Simulation summary

Cu4Mg2SiGeS8 (space group Amm2) / HSE06 / formation energy -0.78 eV/atom
MgYPdAu (space group F-43m) / rMS-RPBEl (remark: doubtful: it includes the strain energy of another functional's geometry) / formation energy -0.81 eV/atom
MnPb2 (space group I4/mcm) / PBEsol (remark: not the ground state) / formation energy 0.26 eV/atom
orthorhombic calcium orthostannate (space group Pbam, orthorhombic) / r2SCAN+rVV10 / formation energy -2.80 eV/atom
monoclinic PdPtGe₂S₈ (space group C2/m, monoclinic) / AM05 (remark: doubtful: it includes the strain energy of another functional's geometry) / formation energy -0.29 eV/atom
triclinic Re₂SSe₃ (space group P1̄, triclinic), sheet, 1 monolayer / r2SCAN+D3(BJ)-ATM+SOC (remark: doubtful: it includes the strain energy of another functional's geometry) / formation energy -0.46 eV/atom
monoclinic RhAsP (space group P2₁/c, monoclinic) / optPBE-vdW (remark: doubtful: it includes the strain energy of another functional's geometry) / formation energy -0.53 eV/atom
monoclinic La₃Ga₂Ge₄ (space group C2/m, monoclinic) / HSE06 (remark: doubtful: it includes the strain energy of another functional's geometry) / formation energy -0.79 eV/atom
orthorhombic Ca₄FePtO₈ (space group Cmmm, orthorhombic) / PBEsol / formation energy -2.16 eV/atom
monoclinic YSc₂WHf₃N₈ (space group C2/m, monoclinic) / OFR2 (remark: doubtful: it includes the strain energy of another functional's geometry) / formation energy -1.77 eV/atom
orthorhombic TiW₂NbO₈ (space group Cmmm, orthorhombic) / MS1 (remark: doubtful: it includes the strain energy of another functional's geometry) / formation energy -2.34 eV/atom
monoclinic Ba₇Sb₄O (space group C2/m, monoclinic) / PBEsol / formation energy -1.27 eV/atom
tetragonal RhIr₈ (space group I4/mmm, tetragonal) / MACE-MPA-0 (machine-learned potential) / formation energy -0.01 eV/atom
RuBiPb (space group Fdd2) / HSE06 / formation energy 0.13 eV/atom
Ti2TaSi6 (space group C222) / WC (remark: doubtful: it includes the strain energy of another functional's geometry) / formation energy -0.61 eV/atom
tetragonal SrLaCu₂Ga₁₂ (space group I4/mmm, tetragonal) / SevenNet-l3i5 (machine-learned potential) / formation energy -0.35 eV/atom
Pu4AsP3 (space group Pm-3m) / SevenNet-0 (machine-learned potential) / formation energy -1.20 eV/atom
HfZrTi2S4Se4 (space group C2/m) / r2SCAN+D3(BJ) / formation energy -1.52 eV/atom
CaHgO2 (space group P63/mmc) / MACE-MPA-0 (machine-learned potential) / formation energy -1.88 eV/atom
monoclinic Cu₂NiGeO₅ (space group C2/m, monoclinic) / PBEsol (remark: doubtful) / formation energy -0.92 eV/atom
orthorhombic PtAu₃B₄ (space group C222, orthorhombic) / r2SCAN / formation energy 0.34 eV/atom
La8Bi2Sb3AsTe2 (space group P-1) / r2SCAN / formation energy -1.63 eV/atom
AgInZrTe3 (space group P21/m) / mBEEF (remark: doubtful: it includes the strain energy of another functional's geometry) / formation energy -0.56 eV/atom
monoclinic Ba₂As₅P (space group Cm, monoclinic) / PBEsol / formation energy -0.63 eV/atom
trigonal SrMgAu₂Ga₂ (space group P3̄m1, trigonal) / PET-OMat-S (machine-learned potential) / formation energy -0.61 eV/atom
tetragonal Sr₂CdGe₂OS₆ (space group P4̄2₁m, tetragonal) / PBEsol / formation energy -1.27 eV/atom
monoclinic IrSb₂ (space group P2₁/c, monoclinic) / r2SCAN / formation energy -0.45 eV/atom
monoclinic Hf₂ZrScAl₆ (space group C2, monoclinic) / PET-OMat-S (machine-learned potential) / formation energy -0.45 eV/atom
Pb3ZnSTe2Se (space group Pm) / PBEsol / formation energy -0.38 eV/atom
tetragonal Ni₄AgAl₅ (space group P4/mmm, tetragonal) / LDA (remark: doubtful: it includes the strain energy of another functional's geometry) / formation energy -0.58 eV/atom
rhombohedral MgCd₃TeSe₃ (space group R3m, rhombohedral) / MACE-MPA-0+D3(BJ) (machine-learned potential) / formation energy -0.66 eV/atom
monoclinic ZrSe₂I₂ (space group C2/m, monoclinic), sheet, 1 monolayer / LDA (remark: doubtful: it includes the strain energy of another functional's geometry) / formation energy -1.11 eV/atom